DFT results

We ran EAM (force field) on CuAu$_5$Ag (Imm2, orthorhombic) (remark: doubtful: the cell and its end members may not have kept one structure) and found that its mixing energy relative to Ag$_6$Cu and Au$_6$Cu in the Immm structure is -17.48 meV/atom.